Simulation summary

Ge2 O13 Rb3 U3 (space group P-62c) by r2SCAN+U => Vzz at the Rb nucleus -2.77 ×10²¹ V/m², EFG asymmetry parameter η at the Rb site 0.91, unsigned quadrupole coupling constant (QCC) of Rb 8.96 MHz, Rb NQR frequency ν_NQR (highest line) 5.05 MHz, Vzz at the Ge nucleus 5.86 ×10²¹ V/m², EFG asymmetry parameter η at the Ge site 0.00
BaTi₆O₁₃ (barium hexatitanate) (space group P-1) by DFT-r2SCAN => Ti–O nearest-neighbor distance 1.80 Å, Ba–O nearest-neighbor distance 2.81 Å
Al1 Ni1 Pt1 Ti1 (space group F-43m) by DFT-r2SCAN => dip position in the reflection spectrum 660 nm, reflectance at the local minimum of the reflection spectrum 38 %
Al2 Ca1 Pt2 (space group I4/mmm) by DFT-r2SCAN => real part of the relative permittivity at 633 nm -16, Im(ε) at 633 nm 13
Cs3Tl2Br5Cl2 (space group I4/mmm) by r2SCAN+rVV10 => Tl–Cl nearest-neighbor distance 2.77 Å, Tl–Br nearest-neighbor distance 2.84 Å, Cs–Cl nearest-neighbor distance 3.36 Å, Cs–Br nearest-neighbor distance 3.76 Å
K4HgPu3O12 (space group Im-3m) by DFT-r2SCAN => magnitude of the Pu spin magnetic moment with spin-orbit coupling 1.80 μB, total spin magnetic moment with spin-orbit coupling 5.65 μB per formula unit
Tl2Pb2Se3 (space group C2/m) by r2SCAN+rVV10 => energy above the ground-state hull 32 meV per atom, cohesion energy 3.25 eV per atom, ρ 8.29 g/cm^3, formation energy with SOC -0.452 eV per atom
Bi1 O5 Rh2 (space group Pnma) by DFT-r2SCAN => CIELAB lightness 60, a* (CIELAB colour) -4, b* value -2, C* (CIELAB color) 4
Nd1 Rh1 Sn1 (space group P-62m) by DFT-r2SCAN => atomic volume 22.2 Å³ per atom
Cu1 S4 Sb1 Sn1 (space group Imma) by DFT-r2SCAN => reflectance at 450 nm 42 %, reflectance at 550 nm 35 %, reflectance at 633 nm 32 %, reflectance at 650 nm 31 %
K3 Nb1 Te4 (space group I-43m) by r2SCAN+rVV10 shifted to the HSE06 gap => n∞ 2.54, clamped-ion dielectric permittivity ε(∞) 6.43, refractive index at 589 nm 3.04, absorption threshold for vertical transitions at α = 1 μm⁻¹ 1.58 eV, calculated offset of the absorption onset above the band gap 0.01 eV, absorption threshold for vertical transitions at α = 10 μm⁻¹ 2.03 eV
Al1 Ti1 Zr2 (space group P4/mmm) by DFT-r2SCAN => elastic shear modulus 46.8 GPa, Young's modulus 120 GPa, Poisson's ratio 0.29, ρ 5.43 g/cm^3, hydrostatic bulk modulus 92.7 GPa, universal anisotropy 2.3